Calculated properties

Formula  Theory  Result
tetragonal NbTe<sub>4</sub>(100) covered by tetragonal TiH<sub>2</sub>(101)  r2SCAN+rVV10  W<sub>sep</sub> 0.839 J/m^2; smallest cross-interface atomic separation 2.40 Å; contact potential difference Φ(TiH<sub>2</sub>) − Φ(NbTe<sub>4</sub>) -0.731 eV
Au(001) deposited on Si-terminated Ti<sub>3</sub>SiC<sub>2</sub>(0001) (312 MAX type)  r2SCAN+rVV10  W<sub>sep</sub> 2.93 J/m^2; work of adhesion W<sub>ad</sub> (at most 2γ_metal) 2.79 J/m^2; wetting angle 0 °; interfacial separation 1.87 Å